## a-SiO2 (4.1 OH/nm²), band of the antisymmetric Si-Cl stretch of Cl bonded to Si (one mode per cell) at the reacting site before the step O-H* + O-Si(nPr)Cl2* → (O)2Si(nPr)Cl* + HCl (earlier: Si(nPr)Cl3 binds at O-H and loses Cl as HCl), A_cell = 1.5 nm²
PBEsol results
remark: not checked against measurements; one small patch, and a learned potential made the glass
infrared intensity (per cell, field normal to the surface): 6.1 km/mol